Simulation summary

crystal	symmetry	system	theory	remark	result
FeCo2Pd5	Cmmm, orthorhombic	-	SevenNet-0 (machine-learned potential)	-	Voigt–Reuss–Hill shear modulus 48.53 GPa; Hill Young's modulus EH 132.2 GPa; Voigt-Reuss-Hill Poisson ratio ν_VRH 0.362; longitudinal wave speed cL in a polycrystal 4.653 km/s; polycrystalline shear wave velocity 2.166 km/s; Debye temperature from elastic constants 300.1 K
SbAl4PAs4	R3m, rhombohedral	-	SCAN	-	N(E) within ~0.2 eV of EF 0.313 states/eV per atom
Zr2MnZn	P4/mmm, tetragonal	5 GPa	r2SCAN meta-GGA	-	volume change -3.409 %
SnGeSi4N8	I-4, tetragonal	-	GFN1-xTB (tight binding)	-	volume 11.2 A^3/atom
CaYAg2Ga4	Amm2, orthorhombic	-4.5% [100] uniaxial strain	r2SCAN meta-GGA	-	largest Y–ligand distance in the first coordination shell 3.766 Å; mean strain normal to the load axis 1.258 %
NbCu7	Fm-3m	+1.6% biaxial strain in the (001) plane, other dimensions held	r2SCAN meta-GGA	doubtful	N(E) within ~0.2 eV of EF 0.451 states/eV per atom; largest local magnetic moment (spin contribution) 1.061 Bohr magnetons
Nb2Ni	P4/nmm, tetragonal	-	DFT (PBEsol)	-	volume 15.2 A^3/atom
ZrSnS2Se2	-	2D sheet, +0.5% in-plane biaxial strain	DFT (PBEsol)	doubtful	vacuum work function 6.11 eV
Pd2NiSn4	R-3m, rhombohedral	+3% [1-100] uniaxial strain	DFT (PBEsol)	-	N(E) within ~0.2 eV of EF 0.372 states/eV per atom; ΔE vs. the undeformed cell 4.231 meV per atom; σ (uniaxial, tension positive) 2.228 GPa
Rb2FeO4 (rubidium ferrate(VI))	Cmcm, orthorhombic	AFM, alternating (001) planes	MS2	-	largest local magnetic moment (spin contribution) 1.163 Bohr magnetons
CoRu5Sn6	C2/m, monoclinic	under biaxial strain of +1.2% in the (001) plane	HSE06 hybrid DFT	doubtful: the cell isn't fully relaxed	net magnetic moment μ 0.44 μ_B/atom
Sr2CuSb2O8	C2/m, monoclinic	with the lattice vectors of Sr2CuP2O8	PBEsol0	-	calculated bandgap 3.70 eV
In3Al4As4Bi3	R3m, rhombohedral	-	vdW-DF-C09	doubtful: it includes the strain energy of another functional's geometry	formation energy per atom -0.10 eV atom⁻¹
Mn2Ta2CSi2	I4/mmm	-	PET-OMat-S (machine-learned potential)	-	bulk elastic modulus 207 GPa
TiGe	P6_3/mmc, hexagonal	-	DFT (PBEsol)	-	min. optical phonon freq. at Γ (imag. as negative) 105.0 1/cm
Mg2Pb2Zn3S7	Cm, monoclinic	-	GW (G0W0 from r2SCAN)	-	calculated bandgap 2.08 eV